Computed values

CsAgCl4 (C2/c)
functional: strained cells' levels (r2SCAN, without spin-orbit coupling)
electrons' deformation potential: 0.6 eV

Fe6IrSi (P4/mmm)
functional: DFT-r2SCAN
largest atomic moment: 2.82 μB
magnetisation: 2.01 T
size of the spin polarisation at Fermi level: 46 %
lead of parallel spins over the best other order: 59 meV per magnetic atom

LiLaW2O8(100) surface (P-1)
functional: DFT-r2SCAN
surface energy: 0.48 J/m2

LiBeAs(001) surface (P4/nmm)
functional: DFT-r2SCAN
ionization energy: 3.27 eV

MgCN2 (R-3m)
functional: DFT-r2SCAN
electronic permittivity by r2SCAN: 3.21

Sr2FeAlO6 (P4/mmm)
functional: r2SCAN+U
energy of formation: -2.60 eV/atom

GeVO(PO4) (P-1)
functional: r2SCAN+U
volume: 12.5 Å³/atom

Hf4BN3 (R-3m), spin-orbit: if heavy
functional: the Boltzmann equation for a metal (on r2SCAN's electron-phonon coupling, with PBEsol's spin-orbit correction)
phonon-limited resistivity at 300 K in r2SCAN, with any correction for spin-orbit coupling: 29.42 μΩ cm
phonon-limited resistivity at 300 K along the best direction: 28.71 μΩ cm
ratio of the highest to the lowest resistivity by direction: 1.08
mean free path of electrons at 300 K in r2SCAN, with any correction for spin-orbit coupling: 5.5 nm
Drude lifetime of the electrons at 300 K in r2SCAN, with any correction for spin-orbit coupling: 6.2 fs
resistivity at 300 K of a square wire 8 nm wide in r2SCAN, with any correction for spin-orbit coupling: 46.1 μΩ cm